Calculated properties

anatase TiO2 (space group I41/amd), Y on Ti's site next to interstitial H, charge 0 | r2SCAN meta-GGA (remark: such values missed their lab check, which had only other elements) | initial-state Ti 2p core-level binding-energy shift relative to the perfect crystal, averaged over 2 atoms 2.5 Å from the defect center: -0.24 eV